Calculated properties

crystal & symmetry & functional & result \\
\hline
orthorhombic Cs$_{3}$VO$_{2}$S$_{2}$ & Imm2 & r2SCAN+SOC & valence-band spin splitting 13 meV; conduction-band spin splitting Δ$_{c}$ 1 meV \\
orthorhombic K$_{5}$(PO$_{4}$)F$_{2}$ & Amm2 & r2SCAN+SOC & valence-band spin splitting 0.00 meV; conduction-band spin splitting Δ$_{c}$ 0.00 meV \\
trigonal Rb$_{3}$YTa$_{2}$O$_{8}$ & P-3m1 & r2SCAN+SOC & valence-band spin splitting 0.00 meV; k-linear spin-splitting coefficient of the valence band 0.00 eV Å; conduction-band spin splitting Δ$_{c}$ 0.00 meV; coefficient α of the linear-in-k spin splitting in the conduction band 0.00 eV Å \\
Cs3Tl(SeO3)2 & P-3m1 & r2SCAN+SOC & valence-band spin splitting 0.00 meV; k-linear spin-splitting coefficient of the valence band 0.00 eV Å; conduction-band split-off energy 0.66 eV; conduction-band spin splitting Δ$_{c}$ 0.00 meV; coefficient α of the linear-in-k spin splitting in the conduction band 0.00 eV Å \\